First-principles data

* beta-Ca2SiO4 (P21/c), P on Si's site: r2SCAN with HSE06 band edges (remark: further charges may be stable) E(+/-) - E_VBM 5.00 eV, E_CBM - E(+/-) 1.65 eV